Simulation summary

| Formula | System | Functional | Remark | Result |
|---|---|---|---|---|
| a-SiO2 (4.1 OH/nm²) | C atom (in C3H9HfNO; bonded to 3 H and N) of the adsorbed product of the step (O)2Hf(NEtMe)2* + H2O → (O)2Hf(NEtMe)(OH)* + HNEtMe (earlier: Hf(NEtMe)4 binds at O-H and loses NEtMe as HNEtMe, then the grafted group loses NEtMe as HNEtMe to another O-H), coverage 0.69 × 10¹⁴ cm⁻² | HSE06 ΔSCF on r²SCAN+rVV10 geometries | not checked against measurements; one small patch, and a learned potential made the glass; the surface is metastable, as it has a lower form; the product may have lower forms | C 1s binding-energy shift relative to gas-phase Hf(NEtMe)4 (C bonded to 3 H and N), averaged over 4 atoms of this kind 0.16 eV |
| SiO2 on the polar faces of 4H-SiC | C atom (bonded to 1 H at 1.09 Å, 1 C at 1.70 Å and 2 Si at 1.86 to 1.87 Å; 3.8 Å from the defect's centre; 0.1 Å into the amorphous SiO2 from the interface at the Si face (0001) of 4H-SiC) at an O vacancy (charge +2; 2.7 Å into the amorphous SiO2 from the interface at the Si face (0001) of 4H-SiC) in a stack | PBEsol ΔSCF on HSE06 geometries | atoms' shifts narrowly missed their lab check; one small model of the interface; a final state kept from drawing electrons into an empty level; not converged with the cell's size | C 1s binding energy shift with respect to the same atom without the defect 2.19 eV; C 1s core-level shift in the initial-state approximation, with respect to the same atom in the absence of the defect 2.14 eV |
| bare monoclinic HfO2(001) | C atom (bonded to 3 H and C; one of 2 alike) of intact adsorbed AlMe2(OiPr), coverage 0.95 per nm² | PBEsol ΔSCF on r²SCAN+rVV10 geometries | not checked against measurements; the surface is metastable, as it has a lower form; at best metastable, as a reacted form is lower; a bond of the surface opens | C 1s binding energy shift relative to C bonded to 3 H and C in gas-phase AlMe2(OiPr) -0.21 eV |